Mo5Ge3 (I4/mcm), -0.75% uniaxial strain along [110] | DFT (r2SCAN) | average transverse strain: 0.218 %
ordered Cd₀.₃₇₅Zn₀.₆₂₅Se₀.₅Te₀.₅ (R3m), -1.5% [0001] uniaxial strain | DFT (r2SCAN) | average transverse strain: 0.430 %
high quartz (silica), +0.8% [0001] uniaxial strain | DFT (r2SCAN) | average transverse strain: -0.332 %
Pt5S8Se2 (P-3m1), +3% uniaxial strain along [1-100] | HSE06+D3 | average transverse strain: -1.802 %
LaPtPb₂Si (I4mm), +1.2% [110] uniaxial strain | DFT (r2SCAN) | average transverse strain: -0.403 %
europium hydride chloride (P4/nmm), -0.5% [110] uniaxial strain | DFT-PBEsol | average transverse strain: 0.131 %
Co3Ni (P63/mmc), -2.4% uniaxial strain along [1-100] | DFT-PBEsol | average transverse strain: 0.703 %
LaAlS3 (R-3c), +1.5% uniaxial strain along [1-100] | hybrid DFT (HSE06) | average transverse strain: -0.423 %